DFT results

Q: What does r2SCAN+rVV10 give for Bi4CuNi2 (Cmcm)?
A: The average interband ε₂ between 800 and 2500 nm is 32.